DFT results

At the PET-OMat-S (machine-learned potential) level, trigonal Li2ZrP2 in P-3m1, no. 164 shows a V/N of 17 Å3/atom.